Calculated properties

In experiments on GaN (P63mc), the formation enthalpy is -160 kJ/mol, or -0.85 eV/atom. When wurtzite GaN (space group P63mc) is calculated with SCAN, the enthalpy of formation is -0.57 eV per atom.

In the lab, Fe3Pt (Pm-3m) shows an ordered moment of 2.7 μB (Cu3Au type, for Fe, 4.2 K, atomically ordered). When L12-ordered Fe$_{3}$Pt is calculated with GGA-PBE, the average DOS within approximately ±0.2 eV of the Fermi level is 1.074 states/eV per atom, the spin polarisation in the vicinity of the Fermi level is -62.77 % and the highest spin magnetic moment among all atomic sites is 2.731 μ_B.

When FeGeSn (space group Ima2, No. 46) (spins alternating (001) planes) is calculated with r²SCAN, the total magnetic moment per atom is 0.00 μ_B/atom.

When ordered MoS$_{1.5}$Se$_{0.5}$ (space group P3m1, No. 156) (+3% biaxial strain in the (0001) plane) is calculated with DFT-LDA (remark: doubtful: the gap is so narrow that the bands may be inverted), the directionally averaged hole effective mass (harmonic mean) is 0.631 m₀.